Computed values

When TiCu3Ni2 (space group R3m) is calculated with LDA, the cell volume per atom is 11.5 Å³ per atom.